Computed values

RPBE//r2SCAN+rVV10 predicts that the reaction Hthd → thd* + H* (by O-H scission; Hthd = 2,2,6,6-tetramethyl-3,5-heptanedione (enol)) on pristine W(110) (surface cell area 1.48 nm²) (remark: not checked against measurements) has a ΔE_rxn (separated reactants → adsorbed products, surface annealed) of -1.15 eV. BEEF-vdW on rescaled rev-vdW-DF2 geometries predicts that a single magnesium atom substituted into the ruthenium lattice 2.1 Å beneath the (0001) face (remark: the same calculation in rev-vdW-DF2 missed its lab check on pure metals) has a reaction energy ΔE for host + Mg(s) → Mg-substituted host + Ru(s) of 0.43 eV and a segregation energy relative to the equivalent site 4.2 Å below the surface (negative if this site is favored) of -0.14 eV. r2SCAN meta-GGA gives an interstitial H atom next to a N substitutional on O (Hᵢ–N_{O}) in hafnon (HfO₄Si) (charge +2, C1 symmetry, local vibrational mode: the 2nd highest of 4, a bend or wag of H across its bond to N) a change in harmonic vibrational frequency on ¹⁵N labelling of the ¹⁴N atom of the defect of -1.9 cm⁻¹ and a ¹⁶O → ¹⁸O isotope shift of the harmonic frequency for an O atom 1.51 Å from the defect N atom of -3.1 cm⁻¹. LDA on r2SCAN+rVV10 geometries predicts that a free-standing (001) film of 6 cation layers cut from tetragonal (P42/nmc) Hf0.5Zr0.5O2 (indexed on a 3.6 × 3.6 × 5.2 Å cell, Hf and Zr in alternate planes, with 1 NH3 taken up on each face per 26 Å² cell) (remark: not checked against measurements) has an energy of the uncleaved crystal above the bulk monoclinic phase (space group P21/c) of 84.5 meV per cation. r2SCAN meta-GGA gives interstitial O in C (Fd-3m) (in the lowest form on its migration path) (remark: this method missed its lab check) a relaxation volume ΔV_rel of the 0 charge state of 10.0 Å³. RPBE//rev-vdW-DF2 predicts that CH₂NCH* → CH₂N* + CH* on Al-terminated θ-CuAl₂(001) (remark: not checked against measurements) has a reaction energy with each species adsorbed separately of -0.74 eV. a collision-limit estimate on r2SCAN-D4//PBE0-D3(BJ) gives the gas-phase reaction Ru(EtCp)Me(CO)2 → RuMe(CO)2 + EtCp (remark: not checked against measurements) an upper limit of log10 k∞ (k∞ in s⁻¹) at 200 °C of -21.8, an upper limit of log10 k∞ (k∞ in s⁻¹) at 300 °C of -14.2 and an upper limit of log10 k∞ (k∞ in s⁻¹) at 400 °C of -8.9. optB88-vdW//r2SCAN+rVV10 predicts that the reaction O-H* + Hf(NMe2)4 → O-Hf(NMe2)3* + HNMe2 (Hf(NMe2)4 = tetrakis(dimethylamido)hafnium) at a full inhibitor layer of methanesulfonic acid (bound by MeSO3H + OH* → CH3SO3* + H2O; 4.2 per nm²), less one molecule per cell, on amorphous HfO₂ film surface with an areal OH density of 6.7/nm² (surface cell area 1.19 nm²) (remark: not checked against measurements; an unconfirmed saddle; one patch of a glass that a learned potential made; the reference layer relaxed to a lower form) has an ETS − E(separated reactants) of -0.80 eV, an Ea from the adsorbed state of 0.31 eV and a change in transition-state energy on inhibition, inhibited minus uninhibited, most favourable site on each surface of 1.22 eV. r2SCAN-D4//ωB97X-D3(BJ) gives the gas-phase oxidative addition MoCp2 + CH3OH → MoH(CH3O)Cp2 (remark: the same calculation in ωB97M-V missed its lab check on activation energies) a H(TS) − H(separated reactants) at 298 K on the triplet (S = 1) surface of 95.5 kJ/mol. transition-state theory on HSE06-D3(BJ)//r2SCAN+rVV10 predicts that the etch step (*O)2Si(OH)2 + COF2(g) → (*O)2SiF(OH) + COF(OH)(g) (COF2 replacing OH) on OH-terminated α-quartz SiO₂(0001) (9.7 geminal silanols/nm²) (1.44 nm² supercell) (remark: r2SCAN+rVV10 missed its lab check on barriers) has a log10 r (r in s⁻¹ per free site) from the gas phase at 1 Torr, 25 °C of -15.6, a log10 r (r in s⁻¹ per free site) from the gas phase at 1 Torr, 250 °C of -8.9, a log10 r (r in s⁻¹ per free site) from the gas phase at 1 Torr, 600 °C of -5.2, a log10 of the rate constant (s⁻¹) from the adsorbed state at 25 °C of -8.4 and a log10 of the rate constant (s⁻¹) from the adsorbed state at 250 °C of -0.4. rev-vdW-DF2 predicts that SiCl₃I* → SiCl₃* + I* on the Si-terminated tetragonal MoSi₂(112) surface has a r(Si···I) of the scissile bond in the transition structure of 2.55 Å, an imaginary frequency of the transition state (magnitude, rigid slab) of 86 cm⁻¹, a net Bader charge on the adsorbate in the activated complex of -0.26 e and a ZPE difference between transition state and initial state of -0.02 eV. DD-RSH-CAM predicts that a Ti substitutional on Al (Ti_{Al}) in Al₃N₄Y (Cm, monoclinic) (ordered alloy, Wyckoff position 2a, coordinated by 4 N at an average distance of 1.95 Å) (remark: a further charge may be stable; this method missed its lab check) has a maximum stable charge state, q_max of 1 e and a q_min (lowest stable charge state) of 0.00 e.